Simulation summary

| compound | space group | system | functional | remark | result |
|---|---|---|---|---|---|
| MgZn6O7 | C2/m, no. 12 | under uniaxial strain of +2.4% in the [010] direction, other dimensions fixed | MACE-MPA-0+D3(BJ) (machine-learned potential) | - | energy relative to the unstrained cell 5.080 meV/atom; uniaxial stress, positive in tension 6.655 GPa |
| LaPt5 | P6/mmm | -0.8% uniaxial strain along [1-100] | r2SCAN | - | energy relative to the unstrained cell 0.709 meV/atom; uniaxial stress, positive in tension -1.593 GPa |
| CrTiNbN3 | P3m1, no. 156 | -2% (0001) biaxial strain | PET-OMat-S (machine-learned potential) | - | energy relative to the unstrained cell 9.745 meV/atom; mean in-plane stress, positive in tension -7.876 GPa |
| HfCo6Ge6 | P6/mmm, no. 191 | under uniaxial strain of -2.4% in the [1-100] direction, other dimensions fixed | SevenNet-l3i5 (machine-learned potential) | - | energy relative to the unstrained cell 5.491 meV/atom; uniaxial stress, positive in tension -5.722 GPa |
| α-CuInSe2 | - | under uniaxial strain of +1.5% in the [110] direction | PBEsol+D3(BJ) | - | energy relative to the unstrained cell 0.911 meV/atom; uniaxial stress, positive in tension 0.921 GPa |
| Mg3Zn2O5 | R-3m | -2% uniaxial strain along [1-100] | SevenNet-l3i5 (machine-learned potential) | - | energy relative to the unstrained cell 2.756 meV/atom; uniaxial stress, positive in tension -4.524 GPa |
| Sr2TiRuO6 | P4/mmm, no. 123 | -1.2% (100) biaxial strain | PET-OMat-S (machine-learned potential) | - | energy relative to the unstrained cell 3.672 meV/atom; mean in-plane stress, positive in tension -4.031 GPa |
| Hf2SnSiO8 | I-4m2 | +3% biaxial strain in the (100) plane | r2SCAN | - | energy relative to the unstrained cell 23.03 meV/atom; mean in-plane stress, positive in tension 10.04 GPa |
| BiSbSeTe2 | P1 | +6.75% shear strain between [100] and [001] | PBE+D3(BJ) | doubtful: it relaxed to a cell whose proportions differ from the given one's by over 8% | energy relative to the unstrained cell 15.81 meV/atom; shear stress 2.196 GPa |
| Sr2HfTiO6 | Amm2, no. 38 | +1.5% (001) biaxial strain | r2SCAN | - | energy relative to the unstrained cell 5.965 meV/atom; mean in-plane stress, positive in tension 4.754 GPa |
| SnCO4 | I-4, no. 82 | +2.4% biaxial (001) strain at constant perpendicular cell length | PBE | - | energy relative to the unstrained cell 3.196 meV/atom; mean in-plane stress, positive in tension 2.025 GPa |
| CdSnSi2O6 | C2/c | +1.2% biaxial strain in the (001) plane | SevenNet-l3i5 (machine-learned potential) | - | energy relative to the unstrained cell 1.718 meV/atom; mean in-plane stress, positive in tension 1.655 GPa |
| Sc3In2Ga3 | P-6m2, no. 187 | under uniaxial strain of +2% in the [0001] direction, other dimensions fixed | CHGNet 0.3.0 (machine-learned potential) | - | energy relative to the unstrained cell 2.657 meV/atom; uniaxial stress, positive in tension 1.864 GPa |
| Ta2Nb2AsP3 | Cm | -1.2% biaxial strain in the (010) plane | optB88-vdW | - | energy relative to the unstrained cell 4.639 meV/atom; mean in-plane stress, positive in tension -3.819 GPa |
| TaNbP2 | Imm2 | +3% shear strain between [010] and [100] | PET-OMat-S (machine-learned potential) | - | energy relative to the unstrained cell 8.282 meV/atom; shear stress 5.428 GPa |
| In10GaSn | C2, no. 5 | +2.4% (001) biaxial strain | PBE | doubtful | energy relative to the unstrained cell 1.596 meV/atom |
| ordered Hf0.5Zr0.5O2 | P-4m2, no. 115 | strained +2.4% in shear between [001] and [110] | AM05 | - | energy relative to the unstrained cell 0.495 meV/atom; shear stress 0.501 GPa |
| ordered Ga1.5Al0.5O3 | Cm, no. 8 | -1.6% (001) biaxial strain | PET-OMat-S (machine-learned potential) | - | energy relative to the unstrained cell 5.856 meV/atom; mean in-plane stress, positive in tension -5.542 GPa |
| TiSnS4 | - | 2D slab, +1% in-plane biaxial strain | PET-OMat-S (machine-learned potential) | - | energy relative to the unstrained cell 1.842 meV/atom; mean in-plane stress, positive in tension 0.776 N/m |
| TiWO5 | Amm2, no. 38 | -3% (100) biaxial strain | PET-OMat-S (machine-learned potential) | - | energy relative to the unstrained cell 38.76 meV/atom; mean in-plane stress, positive in tension -16.66 GPa |
| Co3NiCu | R3m, no. 160 | under uniaxial strain of +1.6% in the [0001] direction | EAM (force field) | - | energy relative to the unstrained cell 2.186 meV/atom; uniaxial stress, positive in tension 3.817 GPa |
| trigonal Se | P3221 | -0.8% biaxial strain in the (0001) plane | PBEsol+D3 | - | energy relative to the unstrained cell 0.509 meV/atom; mean in-plane stress, positive in tension -0.465 GPa |
| SiP2O7 | P6_3/m, no. 176 | +1% (0001) biaxial strain | PET-OMAD-S (machine-learned potential) | - | energy relative to the unstrained cell 1.052 meV/atom; mean in-plane stress, positive in tension 1.415 GPa |
| Hg2STe | P3m1 | +1% uniaxial strain along [0001] | PW91 | - | energy relative to the unstrained cell 0.494 meV/atom; uniaxial stress, positive in tension 0.551 GPa |